Calculated properties

## clean (110) surface of molybdenum, surface Mo atom (bonded to H and 10 Mo, and to C of the adsorbate; 0.1 Å above the adsorbate-free surface's top heavy atom) beside reacted AlHMe2 (split into CH3Al (on Mo), H (on Mo) and CH3 (on Mo)), θ = 0.89 nm⁻²
r2SCAN ΔSCF on r2SCAN+rVV10 geometries results
remark: its lab check passed, but had no case like this; other products may be lower
EB(Mo 3d5/2) (EF = 0, calibrated to one experimental line): 227.82 eV
Mo 3d5/2 relative binding energy (substrate line set to zero): -0.08 eV
initial-state contribution to the Mo 3d5/2 core-level shift relative to the substrate peak: 0.09 eV
Mo 3d5/2 final-state shift vs. the substrate line: -0.17 eV